Calculated properties

formula	space group	system	theory	remark	defect formation energy [eV]
GaAlO$_{3}$	R$\bar{3}$	neutral oxygen self-interstitial ($\mathrm{O_{i}}$), 40-atom cell, from the pure elements	PBE	doubtful: it includes the strain energy of another functional's geometry	3.73